We ran r²SCAN on PtUGe (P63mc, hexagonal) and found that its E_form is -0.86 eV atom⁻¹.